Calculated properties

compound; space group; case; theory; result
(001) FeB-type titanium monosilicide surface; -; 9.9 Å film; GGA-PBEsol; "mean distance to the nearest neighbour 2.449 Å; distance between the film's outermost nuclei 9.122 Å; shortest distance between two atoms 2.367 Å"
SnGeS2; Pmc21; sheet, 3 layers; rVV10; "mean distance to the nearest neighbour 2.534 Å; height between the outermost atoms 13.89 Å; mean spacing of the layers 5.555 Å"